Relaxed structures from a DFT study of interstitial Mo in MgZn3Se4 (P-43m)

They can include metastable forms and reference structures, such as a clean host or a free molecule. Learned potentials proposed many of the starting structures, and made any amorphous part.

A periodic cell (Mg6MoSe24Zn18, charge -3, net moment 1 μB), relaxed in HSE06:
49
Lattice="-5.7376 -5.7376 5.7376 -5.7376 5.7376 5.7376 -5.7376 0 -11.4751" pbc="T T T"
Zn -8.531 0.12 -8.583
Se -7.104 1.388 -7.109
Se -10.05 4.185 -7.149
Zn -8.724 -2.753 -5.815
Zn -8.576 2.766 -5.784
Mg -4.874 -0.719 -4.757
Se -10.092 -4.19 -4.354
Se -7.414 -1.294 -4.391
Se -10.139 1.489 -4.333
Zn -5.882 -2.726 -3.097
Zn -11.603 -2.902 -2.86
Zn -8.726 0.082 -2.883
Zn -11.593 2.875 -2.933
Zn -2.873 0.126 -2.82
Zn -5.857 2.962 -2.82
Se -7.378 -4.29 -1.618
Se -10.122 -1.417 -1.535
Se -7.338 1.526 -1.45
Se -10.231 4.329 -1.548
Se -13.026 1.505 -1.449
Se -4.831 -2.189 -0.912
Zn -8.666 -2.829 -0.12
Mg -5.812 -0.037 -0.115
Mg -11.603 -0.026 -0.016
Zn -8.816 3.017 0.035
Se -4.224 1.381 1.337
Se -6.904 4.236 1.303
Se -7.221 -1.52 1.397
Se -1.478 -1.353 1.424
Se -10.085 -4.004 1.462
Se -13.087 -1.456 1.461
Se -10.046 1.169 1.49
Mo -9.016 3.385 2.641
Zn -5.636 -2.847 2.743
Zn -14.546 -0.006 2.823
Zn -5.65 2.802 2.757
Zn -8.609 -0.217 2.867
Se -7.304 1.5 4.066
Se -7.165 -4.051 4.244
Se -4.337 -1.324 4.195
Se -10.116 -1.408 4.354
Zn -8.145 4.084 4.918
Mg -5.772 -5.659 5.64
Mg -5.909 0.085 5.644
Zn -8.642 -2.789 5.733
Mg -11.448 0.329 5.709
Se -7.26 -1.409 7.22
Se -9.866 1.486 7.267
Zn -8.738 -0.037 8.678

A periodic cell (Mg6MoSe24Zn18, charge +5, net moment 1 μB), relaxed in HSE06 with forces of up to 0.14 eV/Å left:
49
Lattice="-5.7376 -5.7376 5.7376 -5.7376 5.7376 5.7376 -5.7376 0 -11.4751" pbc="T T T"
Se -7.203 1.408 -7.231
Zn -8.62 -2.543 -5.727
Mg -5.734 0.023 -5.692
Zn -8.619 2.58 -5.731
Se -9.954 -4.348 -4.332
Se -7.155 -1.457 -4.237
Se -10.033 1.41 -4.226
Zn -11.19 3.197 -3.163
Zn -8.524 0.008 -2.858
Zn -2.905 -0.016 -2.858
Zn -11.784 -2.54 -2.556
Zn -5.389 2.569 -2.557
Se -9.911 -1.527 -1.522
Se -4.294 -1.425 -1.462
Se -7.215 1.499 -1.464
Se -7.141 -4.201 -1.437
Se -15.705 -1.385 -1.371
Se -13.014 1.394 -1.386
Se -10.015 4.269 -1.408
Mo -14.352 0.011 0.008
Mg -11.128 0.001 0.006
Mg -5.752 0 0.008
Mg -0.369 0.003 0.015
Zn -8.558 2.875 0.039
Zn -8.54 -2.86 0.069
Se -9.975 -4.271 1.43
Se -13.011 -1.388 1.393
Se -1.586 -1.529 1.54
Se -7.206 -1.425 1.48
Se -9.946 1.521 1.515
Se -4.279 1.493 1.476
Se -7.226 4.329 1.464
Zn -6.097 2.567 2.573
Zn -5.826 -2.852 2.869
Zn -8.589 -0.011 2.877
Zn -2.974 0.004 2.874
Zn -11.411 2.886 2.885
Zn -14.308 0.04 3.202
Se -7.289 -4.218 4.241
Se -4.345 -1.457 4.256
Se -10.006 -1.405 4.293
Se -7.255 1.471 4.325
Zn -8.674 -2.859 5.716
Mg -11.486 0.002 5.748
Mg -5.766 0.024 5.712
Zn -8.695 2.878 5.684
Se -7.224 -1.465 7.165
Se -10.093 1.538 7.193
Zn -8.668 0.041 8.295

A periodic cell (Mg6MoSe24Zn18, charge +2, net moment 4 μB), relaxed in HSE06:
49
Lattice="-5.7376 -5.7376 5.7376 -5.7376 5.7376 5.7376 -5.7376 0 -11.4751" pbc="T T T"
Se -7.246 -1.505 -9.915
Se -7.283 1.472 -7.133
Zn -8.952 -2.765 -5.86
Mg -5.798 -0.002 -5.72
Zn -8.685 2.923 -5.727
Se -10.183 -4.304 -4.267
Se -7.226 -1.596 -4.285
Se -10.022 1.488 -4.225
Zn -11.642 -2.883 -2.859
Zn -8.601 0 -2.887
Zn -2.845 0.053 -2.916
Zn -11.529 2.828 -2.809
Se -9.946 -1.593 -1.615
Se -7.167 1.481 -1.561
Se -4.176 -1.388 -1.41
Se -13.009 1.431 -1.298
Se -10.097 4.163 -1.339
Mg -11.233 -0.132 -0.149
Zn -8.602 -2.892 -0.044
Mg -0.145 -0.065 -0.017
Mg -5.75 0.04 -0.017
Zn -8.485 2.844 -0.008
Se -10.028 -4.261 1.412
Se -7.208 -1.488 1.383
Se -9.912 1.422 1.422
Se -7.19 4.308 1.439
Se -12.955 -1.306 1.452
Mo -13.007 1.451 1.451
Se -4.292 1.491 1.456
Zn -5.804 -2.896 2.816
Zn -11.422 -2.815 2.842
Zn -8.531 -0.049 2.871
Zn -2.907 0.044 2.862
Zn -11.164 2.936 2.931
Zn -5.76 2.871 2.85
Zn -14.641 -0.142 2.983
Se -12.92 1.438 4.142
Se -9.981 -1.454 4.244
Se -4.435 -1.364 4.195
Se -7.234 -4.243 4.268
Se -7.225 1.491 4.258
Se -4.35 4.271 4.298
Zn -8.628 -2.854 5.743
Mg -11.434 -0.014 5.703
Mg -5.809 0.068 5.787
Zn -8.591 2.841 5.78
Se -7.263 -1.425 7.231
Se -10.023 1.463 7.219
Zn -8.702 -0.038 8.647

A periodic cell (Mg6MoSe24Zn18, net moment 4 μB), relaxed in HSE06:
49
Lattice="-5.7376 -5.7376 5.7376 -5.7376 5.7376 5.7376 -5.7376 0 -11.4751" pbc="T T T"
Se -7.201 1.386 -7.3
Zn -8.615 -2.743 -5.829
Zn -8.581 2.75 -5.82
Mg -11.467 -0.019 -5.723
Mg -5.746 0.006 -5.742
Se -10.34 -3.954 -4.583
Se -7.187 -1.48 -4.293
Se -9.985 1.459 -4.29
Zn -8.554 0.002 -2.917
Zn -2.901 -0.041 -2.896
Zn -11.384 2.93 -2.907
Zn -11.532 -2.79 -2.796
Zn -5.672 2.801 -2.779
Se -9.917 -1.476 -1.526
Se -4.285 -1.49 -1.474
Se -12.905 1.495 -1.487
Se -7.214 1.456 -1.451
Se -10.004 4.226 -1.371
Se -7.17 -4.231 -1.335
Mg -11.323 0.013 -0.08
Mg -0.143 0.005 -0.097
Mg -5.742 -0.019 -0.014
Zn -8.612 -2.848 0.061
Zn -8.602 2.834 0.056
Mo -14.328 0.023 0.559
Se -12.608 -1.77 1.172
Se -4.283 1.483 1.418
Se -10.005 -4.302 1.467
Se -7.217 -1.428 1.486
Se -10.009 1.454 1.512
Se -7.195 4.247 1.484
Zn -2.875 -0.006 2.751
Zn -5.766 -2.85 2.87
Zn -8.609 0.001 2.899
Zn -11.516 2.832 2.885
Zn -5.769 2.807 2.854
Zn -14.315 0.015 3.04
Se -7.291 -4.247 4.197
Se -4.284 -1.387 4.178
Se -10.016 -1.443 4.298
Se -7.205 1.449 4.3
Se -4.286 4.257 4.259
Zn -8.599 -2.842 5.738
Zn -8.63 2.846 5.729
Mg -11.465 -0.003 5.796
Se -7.243 -1.423 7.222
Se -10.023 1.488 7.235
Se -7.198 4.231 7.167
Zn -8.623 0.035 8.61

A periodic cell (Mg6MoSe24Zn18, charge +1, net moment 3 μB), relaxed in HSE06:
49
Lattice="-5.7376 -5.7376 5.7376 -5.7376 5.7376 5.7376 -5.7376 0 -11.4751" pbc="T T T"
Se -7.242 -1.517 -9.931
Se -7.292 1.471 -7.122
Zn -8.888 -2.723 -5.973
Mg -5.789 0.003 -5.707
Mg -11.513 0.053 -5.673
Zn -8.672 2.932 -5.71
Se -7.149 -1.523 -4.196
Se -10.001 1.483 -4.224
Se -10.236 -4.428 -4.107
Zn -8.59 -0.007 -2.86
Zn -2.867 0.035 -2.905
Zn -11.606 -2.873 -2.809
Zn -11.517 2.814 -2.812
Se -7.234 -4.27 -1.629
Se -9.98 -1.532 -1.543
Se -7.154 1.498 -1.543
Se -4.188 -1.438 -1.43
Se -12.936 1.352 -1.399
Se -10.103 4.112 -1.282
Zn -8.6 -2.895 -0.062
Mg -11.277 -0.044 -0.056
Mg -0.112 -0.064 0.002
Mg -5.732 0.017 -0.043
Zn -8.478 2.816 0.041
Mo -13.326 1.575 1.321
Se -10.026 -4.243 1.425
Se -7.198 -1.492 1.38
Se -13.007 -1.28 1.444
Se -4.29 1.492 1.435
Se -7.174 4.326 1.438
Se -9.868 1.412 1.476
Zn -5.796 -2.916 2.787
Zn -11.459 -2.778 2.813
Zn -2.881 0.06 2.835
Zn -5.748 2.882 2.846
Zn -8.5 -0.052 2.887
Zn -11.235 2.9 2.868
Zn -14.609 -0.191 3.065
Se -4.439 -1.35 4.148
Se -9.987 -1.449 4.239
Se -7.218 -4.26 4.261
Se -7.186 1.486 4.274
Se -4.331 4.277 4.286
Mg -11.474 0.025 5.65
Zn -8.62 -2.86 5.718
Zn -8.59 2.839 5.769
Se -7.238 -1.464 7.212
Se -10.02 1.438 7.19
Zn -8.664 -0.047 8.62

A periodic cell (Mg6MoSe24Zn18, charge +4, net moment 2 μB), relaxed in DD-RSH-CAM:
49
Lattice="-5.7376 -5.7376 5.7376 -5.7376 5.7376 5.7376 -5.7376 0 -11.4751" pbc="T T T"
Se -7.193 1.396 -7.226
Zn -8.621 -2.59 -5.727
Mg -5.74 0.015 -5.698
Zn -8.618 2.613 -5.731
Se -9.998 -4.329 -4.312
Se -7.157 -1.445 -4.245
Se -10.038 1.396 -4.231
Zn -11.239 3.133 -3.105
Zn -8.536 0.004 -2.855
Zn -2.908 -0.003 -2.867
Zn -11.73 -2.605 -2.616
Zn -5.45 2.614 -2.601
Se -9.929 -1.511 -1.498
Se -4.298 -1.418 -1.458
Se -7.15 -4.218 -1.427
Se -15.725 -1.397 -1.38
Se -12.974 1.414 -1.406
Se -7.216 1.486 -1.444
Se -10.027 4.271 -1.394
Mo -14.354 0.027 0.007
Mg -11.173 0.01 0.008
Mg -5.748 -0.002 0.008
Mg -0.327 0.01 0.008
Zn -8.571 2.884 0.042
Zn -8.544 -2.857 0.061
Se -9.997 -4.27 1.419
Se -12.988 -1.399 1.398
Se -1.567 -1.511 1.517
Se -7.197 -1.417 1.476
Se -9.959 1.51 1.513
Se -4.281 1.483 1.461
Se -7.212 4.338 1.463
Zn -6.045 2.612 2.619
Zn -5.802 -2.85 2.868
Zn -8.59 -0.005 2.884
Zn -2.958 0.006 2.872
Zn -11.433 2.886 2.89
Zn -14.32 0.033 3.152
Se -7.276 -4.226 4.242
Se -10.024 -1.397 4.296
Se -4.341 -1.441 4.263
Se -7.237 1.466 4.336
Zn -8.665 -2.855 5.713
Mg -11.487 0.014 5.749
Mg -5.758 0.016 5.719
Zn -8.691 2.879 5.695
Se -7.21 -1.467 7.15
Se -10.085 1.52 7.185
Zn -8.65 0.037 8.34

A periodic cell (Mg6MoSe24Zn18, charge +3, net moment 3 μB), relaxed in DD-RSH-CAM:
49
Lattice="-5.7376 -5.7376 5.7376 -5.7376 5.7376 5.7376 -5.7376 0 -11.4751" pbc="T T T"
Se -7.187 -1.468 -9.952
Se -7.208 1.472 -7.175
Zn -8.856 -2.675 -5.978
Zn -8.67 2.898 -5.788
Mg -5.789 0.02 -5.703
Se -9.904 -4.316 -4.299
Se -7.211 -1.615 -4.292
Se -12.928 -1.437 -4.264
Se -10.018 1.471 -4.284
Zn -11.533 -2.891 -2.896
Zn -8.613 0.024 -2.906
Zn -2.825 0.073 -2.867
Zn -11.517 2.814 -2.865
Zn -5.504 -2.678 -2.667
Se -9.89 -1.609 -1.624
Se -7.234 1.479 -1.509
Se -4.175 -1.317 -1.327
Se -12.996 1.412 -1.295
Se -10.167 4.154 -1.328
Mg -11.293 -0.23 -0.232
Zn -8.619 -2.909 0.005
Mg -5.787 0.074 0.031
Zn -8.614 2.831 0.019
Se -7.26 -1.452 1.399
Se -12.951 -1.303 1.445
Mo -12.95 1.439 1.445
Se -4.295 1.509 1.449
Se -7.266 4.284 1.438
Se -10.048 -4.273 1.456
Se -10.213 1.414 1.458
Zn -5.809 -2.873 2.811
Zn -2.875 0.071 2.819
Zn -5.792 2.863 2.834
Zn -11.45 -2.839 2.896
Zn -8.645 -0.072 2.901
Zn -14.555 -0.235 3.068
Se -4.432 -1.309 4.147
Se -12.913 1.422 4.14
Se -7.289 1.485 4.218
Se -7.167 -4.248 4.309
Se -10.028 -1.479 4.302
Se -4.343 4.253 4.263
Mg -5.83 0.085 5.728
Mg -5.762 5.687 5.722
Zn -8.598 -2.864 5.75
Mg -11.457 -0.042 5.755
Zn -8.579 2.854 5.789
Se -10.032 1.466 7.209
Zn -8.701 -0.072 8.596

A periodic cell (Mg6MoSe24Zn18, charge +2, net moment 2 μB), relaxed in DD-RSH-CAM:
49
Lattice="-5.7376 -5.7376 5.7376 -5.7376 5.7376 5.7376 -5.7376 0 -11.4751" pbc="T T T"
Se -7.202 1.462 -7.189
Zn -8.818 -2.681 -5.958
Zn -8.659 2.874 -5.777
Mg -5.79 -0.001 -5.703
Se -9.931 -4.279 -4.308
Se -7.216 -1.593 -4.285
Se -12.939 -1.443 -4.264
Se -10.029 1.457 -4.279
Se -12.921 4.268 -4.232
Zn -11.508 -2.887 -2.896
Zn -8.607 -0.008 -2.91
Zn -2.825 0.064 -2.873
Zn -11.513 2.817 -2.854
Zn -5.536 -2.685 -2.688
Se -9.939 -1.561 -1.573
Se -7.242 1.463 -1.491
Se -10.128 4.194 -1.369
Se -4.185 -1.325 -1.341
Se -12.995 1.434 -1.329
Mg -11.37 -0.197 -0.157
Zn -8.621 -2.902 -0.012
Mg -5.791 0.058 0.034
Zn -8.635 2.832 0.019
Se -7.264 -1.455 1.417
Se -12.945 -1.402 1.437
Se -4.297 1.505 1.447
Se -7.255 4.279 1.437
Se -10.041 -4.284 1.453
Mo -12.967 1.424 1.46
Se -10.187 1.437 1.463
Zn -5.8 -2.871 2.816
Zn -2.867 0.063 2.814
Zn -5.787 2.867 2.843
Zn -11.467 -2.865 2.889
Zn -8.672 -0.048 2.88
Zn -14.483 -0.221 3
Se -4.413 -1.319 4.155
Se -12.91 1.458 4.172
Se -7.283 1.477 4.225
Se -7.167 -4.253 4.307
Se -10.039 -1.48 4.291
Se -4.329 4.252 4.268
Zn -8.604 -2.858 5.742
Mg -11.479 -0.026 5.733
Mg -5.825 0.068 5.731
Mg -5.738 5.705 5.736
Zn -8.587 2.855 5.783
Se -10.034 1.457 7.205
Zn -8.673 -0.048 8.617

A periodic cell (Mg6MoSe24Zn18, charge +1, net moment 1 μB), relaxed in DD-RSH-CAM:
49
Lattice="-5.7376 -5.7376 5.7376 -5.7376 5.7376 5.7376 -5.7376 0 -11.4751" pbc="T T T"
Se -7.207 -1.475 -9.979
Se -7.219 1.476 -7.182
Zn -8.738 -2.767 -5.853
Mg -5.777 0.02 -5.713
Zn -8.641 2.905 -5.748
Se -10.02 -4.313 -4.26
Se -7.189 -1.5 -4.256
Se -10.035 1.474 -4.285
Zn -11.512 -2.878 -2.891
Zn -8.613 0.017 -2.902
Zn -2.841 0.052 -2.883
Zn -11.524 2.821 -2.852
Zn -5.582 -2.681 -2.753
Se -9.952 -1.535 -1.556
Se -7.231 1.48 -1.48
Se -4.197 -1.359 -1.366
Se -12.965 1.399 -1.407
Se -10.119 4.197 -1.373
Mg -11.387 -0.146 -0.141
Zn -8.589 -2.906 -0.049
Mg -5.782 0.044 0.017
Zn -8.65 2.823 0.038
Se -10.022 -4.263 1.444
Se -7.241 -1.463 1.424
Se -12.942 -1.385 1.447
Mo -12.979 1.46 1.444
Se -7.243 4.281 1.435
Se -10.158 1.429 1.466
Se -4.299 1.481 1.462
Zn -5.778 -2.869 2.836
Zn -5.784 2.868 2.85
Zn -11.479 -2.847 2.863
Zn -8.672 -0.04 2.858
Zn -2.875 0.035 2.853
Zn -14.526 -0.18 2.953
Se -4.352 -1.398 4.226
Se -12.921 1.446 4.157
Se -7.261 1.456 4.235
Se -7.182 -4.262 4.295
Se -10.031 -1.484 4.287
Se -4.331 4.261 4.271
Zn -8.612 -2.873 5.745
Mg -11.498 -0.017 5.699
Mg -5.794 0.04 5.733
Mg -5.755 5.709 5.744
Zn -8.595 2.84 5.773
Se -7.215 -1.446 7.2
Se -10.051 1.448 7.189
Zn -8.671 -0.036 8.609

A periodic cell (Mg6MoSe24Zn18), relaxed in DD-RSH-CAM:
49
Lattice="-5.7376 -5.7376 5.7376 -5.7376 5.7376 5.7376 -5.7376 0 -11.4751" pbc="T T T"
Zn -8.59 0.021 -8.621
Se -7.2 1.475 -7.197
Zn -8.694 -2.782 -5.812
Mg -5.737 0.018 -5.738
Zn -8.597 2.909 -5.735
Mg -11.468 5.713 -5.736
Se -10.022 -4.302 -4.29
Se -12.935 -1.452 -4.272
Se -7.177 -1.446 -4.295
Se -10.012 1.481 -4.283
Se -12.926 4.259 -4.254
Zn -11.47 -2.891 -2.9
Zn -8.575 0.013 -2.908
Zn -2.855 0.021 -2.882
Zn -5.66 -2.783 -2.781
Zn -14.342 -0.013 -2.829
Zn -11.496 2.826 -2.834
Se -9.926 -1.533 -1.554
Se -7.199 1.481 -1.473
Se -4.231 -1.423 -1.414
Se -12.916 1.408 -1.393
Se -10.05 4.235 -1.42
Mg -11.351 -0.122 -0.129
Zn -8.581 -2.896 -0.013
Mg -5.759 0.017 -0.001
Zn -8.633 2.829 0.023
Se -12.894 -1.391 1.416
Se -10.084 1.41 1.43
Se -10.016 -4.264 1.464
Se -7.212 -1.454 1.453
Mo -12.939 1.466 1.465
Se -4.281 1.465 1.454
Se -7.217 4.261 1.458
Zn -5.757 -2.875 2.849
Zn -11.48 -2.828 2.856
Zn -8.653 -0.01 2.86
Zn -5.755 2.854 2.866
Zn -14.423 -0.083 2.953
Se -4.317 -1.417 4.234
Se -7.185 -4.28 4.285
Se -10.013 -1.472 4.292
Se -12.911 1.437 4.288
Se -7.225 1.45 4.267
Se -4.296 4.259 4.27
Zn -8.595 -2.87 5.741
Mg -11.47 -0.022 5.744
Mg -5.75 0.021 5.748
Zn -8.594 2.847 5.767
Se -10.012 1.445 7.217

A periodic cell (Mg6MoSe24Zn18, charge -1, net moment 3 μB), relaxed in DD-RSH-CAM:
49
Lattice="-5.7376 -5.7376 5.7376 -5.7376 5.7376 5.7376 -5.7376 0 -11.4751" pbc="T T T"
Zn -8.561 0.008 -8.625
Se -7.244 1.435 -7.163
Zn -8.661 -2.812 -5.664
Mg -5.77 0.003 -5.741
Se -9.929 -4.365 -4.273
Se -7.201 -1.421 -4.227
Se -10.133 1.376 -4.163
Se -4.302 1.421 -4.244
Zn -5.738 -2.854 -2.864
Zn -2.891 -0.052 -2.867
Zn -5.773 2.844 -2.863
Zn -11.395 3.005 -2.853
Zn -11.394 -3.037 -2.8
Zn -8.602 0.029 -2.828
Mo -12.076 -0.154 -2.743
Se -7.179 -4.264 -1.454
Se -9.921 -1.493 -1.404
Se -4.289 -1.47 -1.424
Se -7.198 1.454 -1.403
Se -9.938 4.378 -1.437
Zn -13.493 -1.787 -1.139
Se -12.621 1.779 -1.134
Mg -5.772 -0.039 0.032
Mg -0.033 0.028 0.019
Zn -8.672 2.842 -0.008
Zn -8.582 -2.943 0.079
Mg -11.465 -0.097 0.153
Se -7.258 4.239 1.443
Se -12.992 -1.601 1.462
Se -7.24 -1.455 1.515
Se -10.003 1.443 1.527
Se -4.338 1.424 1.498
Zn -14.217 -0.037 2.84
Zn -5.806 -2.858 2.931
Zn -8.651 -0.022 2.935
Zn -5.853 2.818 2.873
Se -4.224 -1.478 4.213
Se -7.264 -4.319 4.266
Se -10.073 -1.484 4.31
Se -7.257 1.415 4.327
Se -4.509 4.219 4.288
Mg -5.651 0.006 5.646
Zn -8.718 -2.951 5.728
Mg -11.538 -0.025 5.751
Zn -8.628 2.847 5.785
Se -6.874 -1.823 6.854
Se -10.161 1.514 7.169
Se -7.204 4.274 7.189
Zn -8.841 0.008 8.586

A periodic cell (Mg6MoSe24Zn18, charge -2, net moment 2 μB), relaxed in DD-RSH-CAM:
49
Lattice="-5.7376 -5.7376 5.7376 -5.7376 5.7376 5.7376 -5.7376 0 -11.4751" pbc="T T T"
Se -7.332 1.291 -7.094
Mg -11.49 -5.655 -5.72
Mg -5.787 -0.06 -5.725
Zn -8.667 -2.856 -5.637
Se -4.331 1.423 -4.266
Se -10.009 -4.302 -4.179
Se -7.21 -1.458 -4.192
Se -10.153 1.341 -4.141
Zn -2.909 -0.057 -2.898
Zn -11.446 2.962 -2.855
Zn -5.747 -2.86 -2.816
Zn -8.556 0.069 -2.822
Zn -11.558 -2.976 -2.713
Mo -11.89 -0.43 -2.734
Se -7.192 -4.274 -1.414
Se -4.296 -1.455 -1.409
Se -7.139 1.511 -1.414
Se -9.968 4.33 -1.431
Se -12.779 1.698 -1.287
Se -9.791 -1.254 -1.215
Zn -13.413 -1.862 -1.138
Mg -5.784 -0.021 0.045
Zn -8.663 2.827 -0.009
Zn -8.607 -2.915 0.075
Mg -11.551 -0.015 0.125
Se -7.246 4.253 1.423
Se -13.036 -1.545 1.478
Se -7.199 -1.482 1.534
Se -4.334 1.431 1.501
Se -10.031 1.476 1.529
Zn -11.511 -2.827 2.833
Zn -2.844 -0.061 2.837
Zn -5.768 -2.905 2.939
Zn -14.281 -0.014 2.87
Zn -8.625 -0.004 2.893
Zn -5.799 2.888 2.879
Se -7.287 -4.338 4.232
Se -4.234 -1.508 4.229
Se -10.077 -1.443 4.259
Se -7.24 1.467 4.272
Se -4.458 4.28 4.297
Mg -5.676 0.031 5.626
Zn -8.752 -2.938 5.688
Mg -11.495 -0.006 5.764
Zn -8.618 2.842 5.772
Se -6.928 -1.787 6.681
Se -7.187 4.281 7.144
Se -10.064 1.465 7.205
Zn -8.644 -0.072 8.555

A periodic cell (Mg6MoSe24Zn18, charge -4), relaxed in DD-RSH-CAM:
49
Lattice="-5.7376 -5.7376 5.7376 -5.7376 5.7376 5.7376 -5.7376 0 -11.4751" pbc="T T T"
Mg -5.825 0.009 -11.337
Zn -8.735 -0.102 -8.473
Se -7.332 1.46 -7.241
Se -10.107 4.291 -7.098
Se -10.005 -1.536 -7.01
Mg -4.769 0.933 -6.718
Zn -8.714 2.727 -5.672
Mg -11.46 -0.031 -5.647
Zn -7.835 -3.16 -4.98
Se -6.669 -0.923 -4.781
Se -10.494 -3.916 -4.337
Se -10.027 1.378 -4.19
Zn -12.183 -2.697 -3.085
Zn -6.133 -2.835 -3.024
Zn -5.754 2.704 -3.004
Zn -2.98 -0.037 -2.883
Zn -11.438 2.846 -2.883
Zn -14.496 0.148 -2.694
Mo -8.755 -3.196 -2.568
Zn -7.791 -0.792 -2.542
Se -10.471 -1.439 -1.922
Se -9.864 4.265 -1.651
Se -4.357 -1.521 -1.482
Se -7.182 1.421 -1.469
Se -12.936 1.502 -1.412
Zn -8.267 -2.657 -0.146
Mg -11.436 -0.072 -0.097
Zn -8.694 2.826 -0.076
Mg -5.747 -0.024 0.002
Se -12.87 -1.596 1.316
Se -9.787 -4.149 1.412
Se -10.074 1.44 1.428
Se -1.562 -1.493 1.52
Se -4.327 1.438 1.518
Se -7.277 4.139 1.547
Se -7.158 -1.334 1.62
Zn -14.04 0.106 2.663
Zn -8.719 0.054 2.917
Zn -5.802 2.815 2.97
Zn -5.786 -2.759 3.061
Se -10.116 -1.539 4.206
Se -7.263 -4.342 4.302
Se -7.267 1.438 4.378
Se -12.601 1.206 4.527
Zn -8.752 -2.947 5.654
Zn -8.72 2.875 5.776
Mg -11.376 -0.234 5.978
Se -7.688 -1.177 6.983
Se -10.143 1.539 7.322

A periodic cell (Mg6MoSe24Zn18, charge +6), relaxed in DD-RSH-CAM with forces of up to 0.15 eV/Å left:
49
Lattice="-5.7376 -5.7376 5.7376 -5.7376 5.7376 5.7376 -5.7376 0 -11.4751" pbc="T T T"
Se -7.169 1.362 -7.266
Zn -8.608 -2.461 -5.741
Mg -5.721 0.012 -5.691
Zn -8.604 2.455 -5.743
Se -9.92 -4.425 -4.404
Se -7.127 -1.461 -4.235
Se -10.037 1.364 -4.216
Zn -11.165 3.186 -3.191
Zn -2.912 -0.01 -2.895
Zn -8.492 -0.002 -2.844
Zn -11.779 -2.55 -2.552
Zn -5.358 2.558 -2.554
Se -9.891 -1.558 -1.542
Se -4.29 -1.406 -1.474
Se -7.195 1.503 -1.469
Se -7.109 -4.197 -1.439
Se -15.657 -1.375 -1.362
Se -10.038 4.234 -1.396
Se -13.032 1.321 -1.345
Mg -0.448 -0.055 -0.028
Mo -14.341 -0.025 -0.007
Mg -11.03 -0.044 0.019
Mg -5.739 0.003 -0.004
Zn -8.531 2.876 0.038
Zn -8.505 -2.86 0.075
Se -9.981 -4.259 1.397
Se -13.032 -1.372 1.357
Se -1.583 -1.565 1.542
Se -7.183 -1.407 1.469
Se -9.923 1.514 1.511
Se -4.275 1.5 1.457
Se -7.207 4.343 1.455
Zn -6.108 2.556 2.546
Zn -2.98 -0.001 2.839
Zn -5.831 -2.856 2.853
Zn -8.559 -0.01 2.89
Zn -11.378 2.881 2.878
Zn -14.306 0.021 3.308
Se -7.284 -4.226 4.222
Se -4.349 -1.458 4.23
Se -10.001 -1.394 4.279
Se -7.225 1.482 4.334
Zn -8.676 -2.862 5.692
Mg -11.475 -0.01 5.734
Mg -5.753 0.013 5.688
Zn -8.706 2.876 5.656
Se -7.174 -1.504 7.129
Se -10.103 1.54 7.17
Zn -8.646 0.018 8.161

A periodic cell (Mg6MoSe24Zn18, charge -3, net moment 1 μB), relaxed in DD-RSH-CAM:
49
Lattice="-5.7376 -5.7376 5.7376 -5.7376 5.7376 5.7376 -5.7376 0 -11.4751" pbc="T T T"
Zn -8.531 0.123 -8.579
Se -7.093 1.38 -7.098
Zn -8.72 -2.75 -5.817
Zn -8.579 2.763 -5.787
Mg -4.873 -0.714 -4.753
Se -10.09 -4.194 -4.359
Se -7.399 -1.291 -4.397
Se -10.146 1.48 -4.339
Zn -5.887 -2.751 -3.1
Zn -11.601 -2.906 -2.859
Zn -8.722 0.08 -2.883
Zn -11.594 2.866 -2.926
Zn -2.853 0.128 -2.829
Zn -5.854 2.965 -2.818
Se -7.375 -4.304 -1.612
Se -10.128 -1.412 -1.529
Se -10.24 4.329 -1.531
Se -13.021 1.491 -1.438
Se -7.326 1.515 -1.446
Se -4.845 -2.186 -0.922
Zn -8.66 -2.826 -0.12
Mg -5.81 -0.045 -0.118
Mg -11.6 -0.03 -0.013
Zn -8.813 3.003 0.025
Se -4.237 1.375 1.331
Se -6.921 4.243 1.273
Se -7.22 -1.504 1.397
Se -1.464 -1.347 1.43
Se -10.079 -4.01 1.465
Se -13.083 -1.453 1.454
Se -10.05 1.178 1.473
Mo -9.012 3.383 2.642
Zn -5.627 -2.839 2.731
Zn -14.551 -0.013 2.824
Zn -5.672 2.809 2.751
Zn -8.614 -0.2 2.874
Se -7.314 1.51 4.091
Se -4.346 -1.312 4.203
Se -7.145 -4.048 4.252
Se -4.329 4.191 4.328
Se -10.125 -1.397 4.362
Zn -8.155 4.075 4.932
Mg -5.769 -5.655 5.646
Mg -5.916 0.088 5.642
Zn -8.645 -2.788 5.731
Mg -11.448 0.329 5.71
Se -7.251 -1.406 7.215
Se -9.857 1.486 7.247
Zn -8.737 -0.037 8.674

A periodic cell (Mg6MoSe24Zn18, charge +5, net moment 1 μB), relaxed in DD-RSH-CAM:
49
Lattice="-5.7376 -5.7376 5.7376 -5.7376 5.7376 5.7376 -5.7376 0 -11.4751" pbc="T T T"
Se -7.19 1.388 -7.238
Zn -8.619 -2.53 -5.728
Mg -5.732 0.02 -5.691
Zn -8.619 2.543 -5.732
Se -9.956 -4.373 -4.353
Se -7.147 -1.448 -4.241
Se -10.046 1.39 -4.22
Zn -11.208 3.175 -3.15
Zn -2.913 -0.004 -2.87
Zn -8.52 0.006 -2.848
Zn -11.765 -2.562 -2.568
Zn -5.404 2.584 -2.566
Se -9.914 -1.524 -1.514
Se -4.301 -1.41 -1.463
Se -7.21 1.497 -1.452
Se -7.131 -4.203 -1.431
Se -15.699 -1.376 -1.356
Se -13.012 1.368 -1.365
Se -10.032 4.263 -1.399
Mo -14.352 0.002 0.008
Mg -11.117 -0.003 0.016
Mg -5.751 0.002 0.007
Mg -0.379 -0.002 0.008
Zn -8.553 2.887 0.043
Zn -8.531 -2.853 0.07
Se -9.991 -4.261 1.416
Se -13.016 -1.378 1.377
Se -1.583 -1.527 1.533
Se -7.198 -1.41 1.479
Se -9.942 1.519 1.514
Se -4.285 1.494 1.465
Se -7.214 4.344 1.465
Zn -6.087 2.583 2.583
Zn -5.827 -2.848 2.87
Zn -8.582 -0.002 2.89
Zn -2.978 0.003 2.865
Zn -11.408 2.888 2.883
Zn -14.314 0.037 3.226
Se -7.291 -4.219 4.243
Se -10.019 -1.391 4.292
Se -4.353 -1.447 4.26
Se -7.24 1.48 4.34
Zn -8.68 -2.851 5.711
Mg -11.486 0.007 5.747
Mg -5.767 0.019 5.712
Zn -8.704 2.886 5.683
Se -7.206 -1.474 7.157
Se -10.102 1.537 7.187
Zn -8.661 0.037 8.27
